Th3AsN3 (space group R-3) was studied in r2SCAN, where its magnetic moment per atom equals 0.00 μB/atom.
The (112) surface of CaPt2Al2 (space group I4/mmm) was studied in r2SCAN, where its workfunction equals 4.05 eV.
CaIrNi (space group Imma, orthorhombic) was studied in PBEsol, where its bulk modulus equals 145 GPa.
Hg₇Mg₇S₈Se₈TcZn (space group Pm, monoclinic) was studied in r2SCAN+rVV10, where its formation enthalpy equals -0.78 eV/atom.
Within r2SCAN, Mg₁₅S₁₂Se₂Te (space group Imm2, orthorhombic) is found to have a bulk modulus of 74 GPa.
Within G₀W₀@r2SCAN, LaN₃OTh₂ (space group R3̄m, rhombohedral) is found to have a calculated E_g^QP (G₀W₀) of 2.58 eV.
a Ge₂Mo₅Pt(001) slab (space group I4/mcm, tetragonal) was studied in r2SCAN, where its E_surf equals 2.13 J/m^2.
La₃LiSnTe₃ (space group P2₁/m, monoclinic) (element: Li) was studied in r2SCAN, harmonic, where its r2SCAN rms vibrational amplitude of Li per Cartesian direction at 298 K equals 0.280 angstrom.
Na₂SSe₂Sn (space group C2/m, monoclinic) was studied in the study of doping limits (r2SCAN, against HSE06's band edges), where its p-type pinning level E_pin − E_VBM equals 0.55 eV, its n-type dopability limit below the conduction-band minimum (CBM) equals -0.14 eV and its larger of the doping-limit offsets E_C − E_lim(n) and E_lim(p) − E_V equals 0.55 eV.
Mg₂NiSc (space group Cmcm, orthorhombic) was studied in r2SCAN, where its G equals 24 GPa and its E equals 63 GPa.
A neutral In monovacancy in In₂NSc₂ (space group R3̄m, rhombohedral) (In-rich) was studied in r2SCAN, where its formation enthalpy equals 1.62 eV.
Ga₄SeTe₃ (space group P6₃/mmc, hexagonal) was studied in HSE06, where its calculated E_g equals 1.04 eV.